| formula | system | functional | remark | outward displacement of the Si atom [Å] | number of the Si atom's remaining bonds to the surface |
|---|---|---|---|---|---|
| amorphous SiO2 containing 1.4 free OH per nm² | top Si atom (originally bonded to 4 O) carrying 2 Me2amd (the surface has 2 H on its O atoms; Me2amd = N,N'-dimethylacetamidinate), 1.45 nm^2 surface supercell | r2SCAN+rVV10 | a state may be metastable; another Si also takes a fifth neighbour, which the equation doesn't show; one patch of a glass that a learned potential made; the site is in a strained three-membered ring; the surface is metastable, as it has a lower form | 1.84 | 1 |